We ran DFT (LDA) on Pb7Bi2 (space group P-31m) (-2.4% biaxial strain in the (0001) plane) (remark: doubtful: the k-mesh, or the interpolation on it, may be too coarse) and found that its DOS near EF (about ±0.2 eV) is 0.610 states/eV per atom, its E_strain is 7.452 meV per atom and its average in-plane stress (tensile positive) is -2.010 GPa.